## rhombohedral Mg2GeSiO6 (#146)
RPBE results
harmonic mean of the directional hole effective masses: 2.235 m_e

## chalcopyrite silver aluminum ditelluride, under biaxial strain of +0.8% in the (001) plane
PBE results
harmonic mean of the directional hole effective masses: 0.246 m_e
E_strain: 0.563 meV per atom
half-trace of the in-plane stress tensor (compression negative): 0.358 GPa

## ZrGeO4 (P4/nbm)
SCAN results
remark: doubtful
harmonic mean of the directional hole effective masses: 2.551 m_e

## tetragonal Ga2S2Te (#109), -3.6% (001) biaxial strain, out-of-plane dimension fixed
PBEsol results
harmonic mean of the directional hole effective masses: 0.411 m_e
half-trace of the in-plane stress tensor (compression negative): -2.997 GPa

## trigonal Cd2SSe (#156)
PBEsol results
harmonic mean of the directional hole effective masses: 0.231 m_e

## monoclinic LiSbSe2 (#8)
PBE results
remark: doubtful: the gap is so narrow that the bands may be inverted
harmonic mean of the directional hole effective masses: 0.082 m_e

## tetragonal LISe (LiInSe2) (#140)
PBEsol results
harmonic mean of the directional hole effective masses: 0.544 m_e

## hexagonal Sn3Ge3N8 (#174)
r2SCAN results
remark: doubtful
harmonic mean of the directional hole effective masses: 1.732 m_e

## monoclinic CSiO4 (#4)
SCAN results
harmonic mean of the directional hole effective masses: 2.551 m_e

## triclinic Bi3AsO7 (#2), +1% (001) biaxial strain, out-of-plane dimension fixed
PBE results
harmonic mean of the directional hole effective masses: 1.843 m_e
E_strain: 1.081 meV per atom
half-trace of the in-plane stress tensor (compression negative): 1.539 GPa

## orthorhombic SnTeO4 (#65)
PBE results
harmonic mean of the directional hole effective masses: 0.625 m_e
shear modulus (VRH average): 64.81 GPa
Young's modulus (Voigt–Reuss–Hill average): 170.7 GPa
Poisson's ratio (Voigt–Reuss–Hill average): 0.317
longitudinal wave speed c_L in a polycrystal: 6.225 km/s

## orthorhombic ZnSnO2 (#74)
PBE+D3(BJ) results
harmonic mean of the directional hole effective masses: 1.005 m_e